Simulation summary

Calculations on Zr$_{3}$TiAu$_{4}$In$_{8}$ (I4/mmm) with PBEsol yield a formation energy of -0.39 eV/atom. With SCAN+rVV10, we obtain for a neutral C-on-N antisite in Ta6CN2 (P-3m1) (36-atom cell, from the pure elements) (remark: doubtful: it includes the strain energy of another functional's geometry) a formation energy of 0.50 eV.